Calculated properties

trigonal InMnGaF$_{6}$ (P312) (+3% (0001) biaxial strain, out-of-plane dimension fixed) was studied in r2SCAN+rVV10, where its total magnetic moment per atom equals 0.56 μB per atom.